Simulation summary

Within SevenNet-0 (machine-learned potential), rhombohedral NaZn₂BO₃F₂ [R3̄c, No. 167] (under 5 GPa) is found to have a H − H(R32) of -0.010 meV/atom.

LiNbO3-type magnesium metastannate (under 5 GPa) was studied in LDA (remark: doubtful: it includes the strain energy of another functional's geometry), where its H − H(R32) equals -19.74 meV/atom.